Computed values

TiO2 in Pnma by DFT (r2SCAN) -> distance to the next valence band 0.00 eV